First-principles data

1. 2H-aluminum nitride, As at the N position, charge state +2, S = 1, approximately Cs symmetry: r2SCAN on HSE06 geometries sum of Al atomic spin populations 0.24 electrons, sum of As atomic spin populations 0.91 electrons, sum of N atomic spin populations 0.84 electrons